Calculated properties

With DFT (PBEsol), we obtain for Ti₂SrSnO₆ in P4mm (remark: doubtful) a hole effective mass (harmonic mean over directions) of 0.731 m0.